First-principles data

| Crystal | System | Theory | Remark | ¹⁷O C_Q [MHz] | Asymmetry η_Q of the quadrupole coupling tensor |
|---|---|---|---|---|---|
| InGaZnO₄ (amorphous, quench rate = 3 K/ps) | O atom (bonded to 4 In at 2.11 to 2.20 Å), defect-free, melt-quenched sample 4 | r²SCAN | such values missed their lab check; a learned potential made the glass | -1.39 | 0.86 |